crystal, case, theory, remark, C44 [GPa], C55 [GPa], C66 [GPa]
"polar o-phase ZrO2 (Pca2_1) doped with Al on 6.25% of cation sites, with 1.56% of the O sites vacant for charge compensation and a further 1.56% vacant uncompensated", "unstressed, one Zr30Al2O62 special quasi-random structure, single-domain, long axis labelled 1, positive 3 along the polarization relative to the fluorite parent phase", r2SCAN, not checked against measurements, 70, 49, 95
polar orthorhombic (Pca21) ZrO2 with In on 6.25% of the cation sites and compensating vacancies on 1.56% of the O sites, "(111) film at 0% biaxial strain, one quasi-random Zr30In2O63 cell, single domain, axis 1 the long one and 3 along the polarization as counted from fluorite", LDA, not checked against measurements, 81, 82, 114
"Pca2₁ ZrO2 with 6.25% Ga on cation sites, compensated by vacancies on 1.56% of O sites", "coherently strained (111) film, 0% biaxial, disorder represented by one Zr30Ga2O63 quasirandom cell, single ferroelectric domain, 1-axis long, 3-axis parallel to the fluorite-referenced polarization", r2SCAN, not checked against measurements, 70, 54, 91
polar orthorhombic (Pca21) ZrO2 with Er on 6.25% of the cation sites and compensating vacancies on 1.56% of the O sites, "(001) film at +2% biaxial strain, one quasi-random Zr30Er2O63 cell, single domain, axis 1 the long one and 3 along the polarization as counted from fluorite", r2SCAN+rVV10, not checked against measurements, 77, 60, 90
cation-codoped polar orthorhombic HfO2 containing La (6.25% of cation sites) and Ta (6.25% of cation sites), "unstressed, one Hf28La2Ta2O64 special quasi-random structure, single-domain, long axis labelled 1, positive 3 along the polarization relative to the fluorite parent phase", r2SCAN+rVV10, not checked against measurements, 93, 90, 129
"Pca2₁ ZrO2 with 3.12% Zn on cation sites, compensated by vacancies on 1.56% of O sites", "coherently strained (111) film, +2% biaxial, disorder represented by one Zr31ZnO63 quasirandom cell, single ferroelectric domain, 1-axis long, 3-axis parallel to the fluorite-referenced polarization", r2SCAN+rVV10, not checked against measurements, 71, 57, 91
"Pca2₁ HfO2 with 3.12% Ba on cation sites, compensated by vacancies on 1.56% of O sites", "coherently strained (111) film, 0% biaxial, disorder represented by one Hf31BaO63 quasirandom cell, single ferroelectric domain, 1-axis long, 3-axis parallel to the fluorite-referenced polarization", r2SCAN, not checked against measurements, 93, 85, 122
charge-compensated La/Y co-doped polar orthorhombic HfO2 (Pca2_1) with La on 6.25% and Y on 6.25% of cation sites and vacancies on 3.12% of O sites, "unstressed, one Hf28La2Y2O62 special quasi-random structure, single-domain, long axis labelled 1, positive 3 along the polarization relative to the fluorite parent phase", r2SCAN, not checked against measurements, 67, 65, 89
O-deficient orthorhombic Pca2_1 Hf0.75Zr0.25O2 with uncompensated vacancies on 3.12% of the O sites, "unstressed, one Hf24Zr8O62 special quasi-random structure, single-domain, long axis labelled 1, positive 3 along the polarization relative to the fluorite parent phase", LDA, not checked against measurements, 93, 99, 140
charge-compensated Al/Si co-doped polar orthorhombic ZrO2 (Pca2_1) with Al on 6.25% and Si on 3.12% of cation sites and vacancies on 1.56% of O sites, "unstressed, one Zr29Al2SiO63 special quasi-random structure, single-domain, long axis labelled 1, positive 3 along the polarization relative to the fluorite parent phase", PBEsol, not checked against measurements; the polar phase is strongly distorted, 65, 32, 71
"Pca2₁ ZrO2 with 18.8% Sb on cation sites, compensated by vacancies on 4.69% of O sites", "unstressed, one Zr26Sb6O61 special quasi-random structure, single-domain, long axis labelled 1, positive 3 along the polarization relative to the fluorite parent phase", LDA, not checked against measurements, 73, 64, 95
cation-codoped polar orthorhombic Hf0.5Zr0.5O2 containing La (6.25% of cation sites) and Ta (6.25% of cation sites), "coherently strained (001) film, -2% biaxial, disorder represented by one Hf14Zr14La2Ta2O64 quasirandom cell, single ferroelectric domain, 1-axis long, 3-axis parallel to the fluorite-referenced polarization", LDA, not checked against measurements, 87, 95, 142
polar orthorhombic (Pca21) HfO2 with Nd on 6.25% of the cation sites and compensating vacancies on 1.56% of the O sites, "(111) film at +2% biaxial strain, one quasi-random Hf30Nd2O63 cell, single domain, axis 1 the long one and 3 along the polarization as counted from fluorite", r2SCAN+rVV10, not checked against measurements, 82, 62, 103
polar orthorhombic (Pca21) Hf0.5Zr0.5O2 with Nd on 12.5% of the cation sites and compensating vacancies on 3.12% of the O sites, "stress-free, one quasi-random Hf14Zr14Nd4O62 cell, single domain, axis 1 the long one and 3 along the polarization as counted from fluorite", HSE06, not checked against measurements, 76, 55, 94
"Pca2₁ HfO2 with 3.12% Ca on cation sites, compensated by vacancies on 1.56% of O sites", "coherently strained (001) film, +1% biaxial, disorder represented by one Hf31CaO63 quasirandom cell, single ferroelectric domain, 1-axis long, 3-axis parallel to the fluorite-referenced polarization", LDA, not checked against measurements, 89, 87, 122
polar orthorhombic ZrO2 with both Ge substitution (3.12% of cation sites) and uncompensated O-site vacancies (1.56% of O sites), "unstressed, one Zr31GeO63 special quasi-random structure, single-domain, long axis labelled 1, positive 3 along the polarization relative to the fluorite parent phase", r2SCAN, not checked against measurements, 82, 77, 109
"Pca2₁ Hf0.5Zr0.5O2 with 12.5% Sc on cation sites, compensated by vacancies on 3.12% of O sites", "coherently strained (111) film, +2% biaxial, disorder represented by one Hf14Zr14Sc4O62 quasirandom cell, single ferroelectric domain, 1-axis long, 3-axis parallel to the fluorite-referenced polarization", r2SCAN+rVV10, not checked against measurements; the polar phase is strongly distorted, 40, 24, 54
polar orthorhombic (Pca21) HfO2 with Sr on 3.12% of the cation sites and compensating vacancies on 1.56% of the O sites, "(111) film at -2% biaxial strain, one quasi-random Hf31SrO63 cell, single domain, axis 1 the long one and 3 along the polarization as counted from fluorite", r2SCAN, not checked against measurements, 96, 94, 131
cation-codoped polar orthorhombic ZrO2 containing Lu (12.5% of cation sites) and Nb (12.5% of cation sites), "unstressed, one Zr24Lu4Nb4O64 special quasi-random structure, single-domain, long axis labelled 1, positive 3 along the polarization relative to the fluorite parent phase", r2SCAN+rVV10, not checked against measurements, 83, 83, 121
"ZrO2 (polar orthorhombic, No. 29) doped with Sc on 3.12% of cation sites and Cl on 1.56% of anion sites", "unstressed, one Zr31ScO63Cl special quasi-random structure, single-domain, long axis labelled 1, positive 3 along the polarization relative to the fluorite parent phase", HSE06, not checked against measurements, 86, 79, 117
"polar orthorhombic HfO2 containing Si on 6.25% of the cation sites in a planar arrangement, adjacent cation planes normal to the b axis being filled in turn", "fully relaxed Hf30Si2O64 supercell, single-domain, x_1 along the long axis and x_3 along P, with P referenced to fluorite", LDA, not checked against measurements; linear only in small strains, 84, 68, 118
polar orthorhombic (Pca21) HfO2 with Mg on 3.12% of the cation sites and compensating vacancies on 1.56% of the O sites, "(001) film at -1% biaxial strain, one quasi-random Hf31MgO63 cell, single domain, axis 1 the long one and 3 along the polarization as counted from fluorite", PBEsol, not checked against measurements, 87, 90, 130
"cerium-doped HfO2 in the polar Pca2_1 phase, Ce on 6.25% of cation sites", "coherently strained (111) film, -1% biaxial, disorder represented by one Hf30Ce2O64 quasirandom cell, single ferroelectric domain, 1-axis long, 3-axis parallel to the fluorite-referenced polarization", LDA, not checked against measurements, 94, 100, 140
"Pca2₁ ZrO2 with 3.12% Ca on cation sites, compensated by vacancies on 1.56% of O sites", "coherently strained (001) film, -2% biaxial, disorder represented by one Zr31CaO63 quasirandom cell, single ferroelectric domain, 1-axis long, 3-axis parallel to the fluorite-referenced polarization", r2SCAN, not checked against measurements, 85, 87, 127
polar orthorhombic (Pca21) ZrO2 with Se on 1.56% of the anion sites, "stress-free, Zr32O63Se cell, single domain, axis 1 the long one and 3 along the polarization as counted from fluorite", r2SCAN, not checked against measurements, 80, 80, 115
"Pca2₁ HfO2 with 6.25% Gd on cation sites, compensated by vacancies on 1.56% of O sites", "coherently strained (111) film, -2% biaxial, disorder represented by one Hf30Gd2O63 quasirandom cell, single ferroelectric domain, 1-axis long, 3-axis parallel to the fluorite-referenced polarization", PBEsol, not checked against measurements, 86, 85, 124
"Pca2₁ Hf0.5Zr0.5O2 with 18.8% Lu on cation sites, compensated by vacancies on 4.69% of O sites", "unstressed, one Hf13Zr13Lu6O61 special quasi-random structure, single-domain, long axis labelled 1, positive 3 along the polarization relative to the fluorite parent phase", LDA, not checked against measurements; the polar phase is strongly distorted, 68, 62, 89
charge-compensated La/Ga co-doped polar orthorhombic ZrO2 (Pca2_1) with La on 3.12% and Ga on 3.12% of cation sites and vacancies on 1.56% of O sites, "unstressed, one Zr30LaGaO63 special quasi-random structure, single-domain, long axis labelled 1, positive 3 along the polarization relative to the fluorite parent phase", LDA, not checked against measurements, 83, 85, 115
"Pca2₁ HfO2 with 12.5% Al on cation sites, compensated by vacancies on 3.12% of O sites", "coherently strained (111) film, -2% biaxial, disorder represented by one Hf28Al4O62 quasirandom cell, single ferroelectric domain, 1-axis long, 3-axis parallel to the fluorite-referenced polarization", r2SCAN+rVV10, not checked against measurements; a more distorted form of the stress-free polar phase is lower, 80, 49, 105
polar orthorhombic (Pca21) HfO2 with N on 1.56% of the anion sites and F on 1.56% of the anion sites, "fully relaxed Hf32O62NF supercell, single-domain, x_1 along the long axis and x_3 along P, with P referenced to fluorite", LDA, not checked against measurements, 95, 101, 141
charge-compensated Y/Sc co-doped polar orthorhombic HfO2 (Pca2_1) with Y on 6.25% and Sc on 6.25% of cation sites and vacancies on 3.12% of O sites, "unstressed, one Hf28Y2Sc2O62 special quasi-random structure, single-domain, long axis labelled 1, positive 3 along the polarization relative to the fluorite parent phase", LDA, not checked against measurements, 81, 80, 113
polar orthorhombic (Pca21) Hf0.75Zr0.25O2 with Sr on 3.12% of the cation sites and compensating vacancies on 1.56% of the O sites, "stress-free, one quasi-random Hf23Zr8SrO63 cell, single domain, axis 1 the long one and 3 along the polarization as counted from fluorite", r2SCAN+rVV10, not checked against measurements, 92, 89, 124